r2SCAN+D3(BJ)-ATM run on tetragonal zircon BiVO4 (I41/amd), (100) surface, 7.3 Å film finished: electron affinity χ = 4.24 eV
HSE06 run on Pb4CdTe5, slab model of the (100) surface, approximately 8 Å thick, {322} in cubic notation, with selenium replacing the outermost tellurium finished: electron affinity χ = 3.96 eV
HSE06 run on rhombohedral Bi2S3(0001) surface (R-3c, #167), film 12.4 angstroms in thickness finished: electron affinity χ = 3.26 eV
LDA run on monoclinic LiAs(001) surface (P2_1/c, #14), film 9.4 angstroms in thickness finished: electron affinity χ = 3.31 eV
GGA-PBEsol run on cubic Rb2PoBr6(111) surface (Fm-3m, #225), film 6.2 angstroms in thickness finished: electron affinity χ = 3.81 eV
HLE17 run on triclinic BaI4(100) surface (P-1, #2), film 11.5 angstroms in thickness finished: electron affinity χ = 5.80 eV
r2SCAN+rVV10 run on BaCaZnP2 (Cmc21), (100) surface, 6.3 Å film finished: electron affinity χ = 2.68 eV
HLE16 run on InGaSSe (Pmn21), (100) surface, 9.7 Å film finished: electron affinity χ = 5.28 eV